When K2Rb3AuO2Te in Pmm2 is calculated with r²SCANh, the enthalpy of mixing ΔH_mix from the P4/mmm end members K₅AuO₂Te and Rb₅AuO₂Te is 8.783 meV atom⁻¹.